r2SCAN+rVV10 predicts that a vacuum-separated HfO2 (011) slab containing 8 cation layers and constructed from the monoclinic structure (space group P21/c) (with 1 × (O added as a peroxide) on each face per 37 Å² cell) (remark: not checked against measurements) has an E_surf (mean of both faces, relative to the crystal and free O2 at 0 K) of 2.00 J/m2, a formation energy relative to monoclinic P21/c bulk and gas-phase O2 at 0 K of 582.7 meV per cation, a reaction energy per O added to the bare film as a peroxide from O2 (negative if favourable) of 0.046 eV, an absolute vacuum-level difference between the two surfaces of 0.00 eV and an ionisation energy minus that of the adsorbate-free film (taken from the bulk valence band edge, mean of both sides) of 1.33 eV.
ωB97M-V/SMD//B3LYP-D4 gives the aqueous HCl + Si(OH)3(OGa(OH)2(H2O)) reaction that gives Si(OH)4 + GaCl(OH)2(H2O) (undissociated molecules at 1 mol/L in pure water, no explicit solvent) (remark: checked against only a few measurements) a Gibbs free energy of reaction at 25 °C of -53.7 kJ mol⁻¹ and an electronic energy change of the reaction of -45.4 kJ mol⁻¹.
rev-vdW-DF2//r2SCAN+rVV10 gives HfI4 on α-cristobalite SiO2(101) with 2.4 trimethylsiloxy and 2.4 OH groups per nm² (coverage 0.61 per nm², intact) (remark: not checked against measurements; distant slab atoms move, so it may depend on the cell's size; one of several forms of this termination) an adsorption energy (negative if bound) of -0.46 eV.
HSE06 gives interstitial Pt in wurtzite AlN (space group P63mc) (with the pure elements as reservoirs) (remark: a lower state may be missing; a hybrid suits this metal reservoir poorly; not checked against measurements) an E_form (E_F at midgap) of 7.32 eV, a q minimizing the formation energy E_f(q) at E_F = E_g/2 above the VBM of 0.00 e, a defect formation energy ΔH_D,q (q = +4, E_F = E_V) of 2.97 eV, a defect formation energy ΔH_D,q (q = +3, E_F = E_V) of 3.42 eV, a defect formation energy ΔH_D,q (q = +1, E_F = E_V) of 5.50 eV and a defect formation energy ΔH_D,q (q = 0, E_F = E_V) of 7.32 eV.
r2SCAN on HSE06 geometries gives N on O's site next to interstitial H in alpha-Al2O3 (space group R-3c) (charge +1, spin 1/2, about C1 symmetry, nucleus: O with 4 Al at 1.86 to 2.00 Å, 2.68 Å from the atom with the most spin) (remark: in a test radical the isotropic part was over 25% off the all-electron value) a Fermi contact hyperfine coupling a_iso of ¹⁷O of -6.97 MHz and an anisotropic ¹⁷O hyperfine coupling constant b (A∥ = a + 2b) of -7.55 MHz.
ωB97M(2)//PBE0-D3(BJ) predicts that the gas-phase reaction PtBr3 → PtBr2 + Br (remark: not checked against measurements; spin-orbit coupling is treated only roughly) has a BDE_298 of 154.8 kJ mol⁻¹.
rev-vdW-DF2 predicts that CCCC(C)O adsorbed on θ-CuAl2(001) with Al termination (remark: this method missed its lab check; the surface itself rearranges) has an E_form (ref. CH4(g), H2O(g), H2(g)) of 7.96 eV.
LAK on r2SCAN geometries predicts that a Ga atom (neighbours O at 1.85, 1.86, 1.86 and 1.87 Å; nearest metal Ga at 3.09 Å; 2.93 Å from the defect) at interstitial H (charge 0; as H on metal; nearest metals Zn at 1.7 Å, Zn at 1.8 Å, Ga at 2.9 Å, Ga at 3.0 Å and In at 3.1 Å) in amorphous oxide with a metal composition of In:Ga:Zn = 1:4:1 (remark: a learned potential made the glass; the structure isn't a minimum in HSE06; this form is never the stable one in HSE06) has a s-orbital spin population in the atom's PAW sphere of -0.002 electrons, a p-orbital spin population in the atom's PAW sphere of -0.003 electrons and a d component of the site-projected spin magnetisation (PAW sphere) of 0.000 electrons.
r2SCAN+rVV10 predicts that polar orthorhombic (Pca21) Hf0.5Zr0.5O2 with Sn on 18.8% of the cation sites (stress-free, one quasi-random Hf13Zr13Sn6O64 cell, lowest unconstrained path found for polarization reversal in 32 formula units) (remark: the saddle is unconfirmed) has a volume per cation at the transition state of 35.41 Å3 and a computed E_gap (at the transition state) of 4.55 eV.
r2SCAN predicts that Ta_Al in the TaN(001)/a-Al2O3/TaN(001) stack with 4.8 excess O per nm² (2.4 Å from the electrode's outer plane at interface 1, at a site bonded to 4 O, 8.0×10¹³ per cm²) (remark: one site in one model) has a ΔN_Bader of the electrode due to the defect (positive for electrons gained) of 0.93, a length of the shortest bond formed by the Ta atom, with O of 1.86 Å and a QTAIM atomic charge of Ta of 2.92 e.
harmonic transition-state theory on rev-vdW-DF2 predicts that the dissociation step HBr(a) → Br(a) + H(a) on TiAl(110) (γ phase, Al termination) (remark: this method missed its lab check on barriers) has a log10 of the forward rate constant in s⁻¹ at 200 °C of 12.1, a log10 of the forward rate constant in s⁻¹ at 300 °C of 12.1, a log10 of the forward rate constant in s⁻¹ at 400 °C of 12.1, a base-10 logarithm of the per-site reverse rate constant in s⁻¹ at 300 °C and unit coverages of -1.8 and a log10 of the reaction probability per gas-surface collision at 300 °C of -0.2.
r2SCAN gives the metal-to-metal interface of fcc Ir(111) with an interfacial N dose of 12.1 × 10¹⁴ at/cm² (listed from the bottom up, close-packed rows parallel, the two leads aligned) (remark: an idealized interface) a net charge per unit area of the N from Bader analysis of -10.5 e/nm².
ωB97M-V without VV10//ωB97X-D3(BJ) gives gaseous NbH (name: niobium monohydride) (remark: not checked against measurements) an isotropic static electronic polarizability of 13.0 Å3.
transition-state theory on ωB97M-V//r2SCAN+rVV10 predicts that the reaction Mo(cht)(CO)3 → Mo(cht)(CO)2* + CO (Mo(cht)(CO)3 = tricarbonyl(cycloheptatriene)molybdenum) on a-Ta2O5 with an OH site density of 4.7 sites/nm² (1.27 nm² cell, gas at 10 Pa) (remark: not checked against measurements; one patch of a glass that a learned potential made; other bonds change too; the slab has a lower form) has a k_B T² d ln k_des/dT for the gaseous product at 250 °C of 0.37 eV and a lg(k_des/s⁻¹) for gaseous product desorption, T = 250 °C of 11.8.
DLPNO-CCSD(T)/CBS//B3LYP-D4 plus ωB97M-V/SMD solvation gives the aqueous cleavage of the Si-N bond of Si(NH2)F2-NH2 (a cluster model of silicon nitride) by HF with H3O⁺ (3 further explicit waters, etchant at 1 mol/L, its parts already together, associative path) (remark: this method missed its lab check; ωB97M-V's Si-N barriers are far below those from measured etch rates) a maximum Gibbs energy rise from the reactants or any minimum to a later transition state at 25 °C of 78.3 kJ mol⁻¹ and a log10 of the Eyring rate constant per bond (s⁻¹) at 25 °C and 1 M preassociated etchant of -0.9.
BEEF-vdW on rescaled rev-vdW-DF2 geometries predicts that Ni_Si in Mo3Si(110) (Si-terminated, top-plane site) (remark: the same calculation in rev-vdW-DF2 missed its lab check on pure metals) has a substitution energy relative to bulk Si and ferromagnetic bulk Ni of 1.76 eV and an E_seg (vs. equivalent site 3.2 Å deep, negative when this site is preferred) of 0.64 eV.
RPBE//r2SCAN+rVV10 gives the etch step (*Ge)(*GeH)(*Si)Si(OH) + HF(g) + H2O(g) → (*Ge)(*GeH)(*Si)SiF + H2O(g) + H2O(g) (HF replacing OH, with H2O as the proton's relay) on Si0.5Ge0.5(100), with OH on each dimer's Si and H on its Ge, on alternate sides of the row (at the Si that starts bonded to O at 1.66, Si at 2.36, Ge at 2.40 and Ge at 2.47 Å, whose 1.66 Å bond breaks, 1.22 nm² cell) (remark: r2SCAN+rVV10 missed its lab check on barriers; one random arrangement of the alloy; the saddle covers only part of the step) an intrinsic activation barrier (referenced to the adsorbed reactants) of 0.80 eV, a TS energy relative to isolated reactants of 0.18 eV, an E_a,rev (from adsorbed products) of 0.61 eV and an effective barrier (largest energy rise from an earlier to a later state along the pathway, including desorption) of 0.80 eV.
LC-ωPBE-D3(BJ)/SMD//B3LYP-D4 predicts that HCl-induced splitting of Si(OSiH3)2F-OSiH3 (SiO2 model cluster) at its Si–O bond under aqueous conditions (3 further explicit waters, etchant at 1 mol/L, its parts already together, associative path) (remark: this method missed its lab check) has a free energy of the pre-reaction complex with respect to the isolated reactants at 25 °C of 23.4 kJ mol⁻¹, a Gibbs free energy change for forming the intermediate adduct from the separated reactants at 25 °C of 78.3 kJ mol⁻¹, a free-energy change from the separated reactants to the second transition state (Si–O bond scission accompanied by hydrogen transfer) at 25 °C of 89.0 kJ mol⁻¹ and a relative Gibbs energy of the post-reaction complex (25 °C, separated reactants as zero) of 73.8 kJ mol⁻¹.
r2SCAN+rVV10 gives the reaction SiMe3(NMe2) → C5H14NSi* + H* (by C-H scission; SiMe3(NMe2) = (dimethylamino)trimethylsilane) on clean Cu(111) surface (0.88 nm² cell) (remark: not checked against measurements) a reaction energy from the separated reactants to the adsorbed products of -0.37 eV.
RPBE//r2SCAN+rVV10 gives the etch reaction 1/2 Ga2O3(s) + 3 HCl(g) + 2 CO(g) → GaCl3(CO)2(g) + 1.5 H2O(g) of periodic bulk crystal of Ga2O3 (space group C2/m) (remark: only r2SCAN+rVV10 has a lab check's verdict) an overall reaction energy per removed atom of -1.15 eV.
r2SCAN+rVV10 predicts that one platinum atom on a free-standing, defect-free hexagonal BN monolayer (where it lands) (remark: this method missed its lab check) has a distance from the sheet's mid-plane of 2.01 Å.
r2SCAN predicts that an O atom (bonded to 1 Ga and 3 Zn; 3.02 Å from the defect) at interstitial H (charge -1; as H on metal; nearest metals Zn at 1.6 Å, Zn at 1.9 Å, In at 2.5 Å, Zn at 2.7 Å and In at 2.8 Å) in amorphous InGaZnO4 (cooled at 3 K/ps) (remark: such values missed their lab check; a learned potential made the glass; usually not the lowest form at this charge; includes a lasting rearrangement of the glass) has a ¹⁷O NMR quadrupolar coupling parameter C_Q of -3.07 MHz and an asymmetry η_Q of the quadrupole coupling tensor of 0.60.
optB88-vdW//rev-vdW-DF2 gives surface-bound OH on the Si-terminated (112) plane of tetragonal-phase MoSi2 (1.24 nm² cell) (remark: not checked against measurements) an E_f per adsorbate at 0.8 nm⁻² (average, referenced to H2O(g) and H2(g)) of -1.40 eV, an E_f per adsorbate at 3.2 nm⁻² (average, referenced to H2O(g) and H2(g)) of -1.35 eV and an E_f per adsorbate at 4.8 nm⁻² (average, referenced to H2O(g) and H2(g)) of -1.32 eV.
r2SCAN-D4//ωB97X-D3(BJ) gives gaseous CuCp(py) (name: (cyclopentadienyl)(pyridine)copper) (remark: not checked against measurements; the double hybrid and the other functionals disagree) a vertical ionization energy of 6.49 eV and a first adiabatic ionization energy of 6.40 eV.
r2SCAN predicts that a free-standing (100) nanofilm (thickness 3.06 nm) of Al3Sc (space group Pm-3m) (15 atomic layers, both faces Al-terminated) has a geometry-optimised interlayer separation (layers 1 and 2 from the top) of 2.066 Å, a geometry-optimised interlayer separation (layers 2 and 3 from the top) of 2.059 Å and a geometry-optimised interlayer separation (layers 3 and 4 from the top) of 2.049 Å.
optB88-vdW//r2SCAN+rVV10 gives an inhibitor layer of trimethoxy(propyl)silane (bound by Si(nPr)(OMe)3 → SiC5H13O2* + CH2O* + ½ H2) on clean W(110) surface (1.48 nm² cell) (remark: r2SCAN+rVV10 missed its lab check on layers' densities and losses) a differential reaction energy per molecule between coverages of 0 and 0.7 nm⁻² of -2.53 eV and a differential reaction energy per molecule between coverages of 0.7 and 1.3 nm⁻² of -2.37 eV.
harmonic transition-state theory on optB88-vdW//rev-vdW-DF2 gives the reaction SiH2I* → SiHI* + H* on Ni-terminated δ-Ni2Si(100) (axes b < a < c) (remark: the same calculation in rev-vdW-DF2 missed its lab check on barriers) a base-10 logarithm of the per-site reverse rate constant in s⁻¹ at 300 °C and unit coverages of 11.2.
ωB97M-V predicts that the gas-phase reaction BH2(NMe2) → BH3 + MeN=CH2 has an imaginary frequency of the transition state (absolute value) of 292 cm⁻¹, a TS C-H bond distance (cleaving bond) of 2.147 Å, a TS B-N bond distance (cleaving bond) of 1.788 Å and a d(B-H) of the forming bond in the transition state of 1.223 Å.
ωB97M-V//PBE0-D3(BJ) gives the gas-phase reaction Sc(MeCp)3 → ScH(MeCp)2 + cyclo[C(CH2)CHCHCHCH] (remark: not checked against measurements) an enthalpy change for the reaction at 298 K of 227.3 kJ mol⁻¹.
r2SCAN-D4//ωB97X-D3(BJ) gives the gas-phase dissociation tBuI → tBu + I (parent molecule: tert-butyl iodide) (remark: not checked against measurements) a bond strength (BDE, 0 K) of 2.07 eV.
ωB97X-D3(BJ) gives gaseous TaCl4(NEt2)⁺ (doublet, cation of: tetrachloro(diethylamido)tantalum) (remark: the ion is at best metastable) a highest Cl Hirshfeld spin population of 0.06 and a net Hirshfeld spin of the N(C2H5)2 fragment of 0.90.
r2SCAN+rVV10 gives the etch step (*Si)2(*SiCl)Si• + HF(g) → (*Si)2(*SiCl)SiF + H(g) (the dangling bond taking F from HF) on Si(100)-2×1 with the dangling bond of every dimer atom saturated by one Cl (1.18 nm² cell) (remark: its k-points omit Γ, so the gap may be too wide) a pre-reaction highest occupied energy level of the slab with respect to vacuum of -6.04 eV, an E_LUMO (slab, before reaction, vs. vacuum) of -4.92 eV, a highest occupied orbital energy ε_HOMO of the slab relative to E_vac (post-step, any volatile product removed) of -6.27 eV and a lowest unoccupied eigenvalue of the reacted slab, referenced to the vacuum level, with no gas-phase products present of -4.77 eV.